GGA-PBEsol run on orthorhombic In3BP4 (Amm2) finished: GH = 24.59 GPa, VRH Young's modulus = 66.48 GPa, Poisson's ratio (Hill) = 0.352, Vickers hardness predicted by an empirical model = 3.713 GPa, polycrystalline longitudinal elastic wave velocity vl = 4.822 km s⁻¹, polycrystalline transverse sound velocity = 2.306 km s⁻¹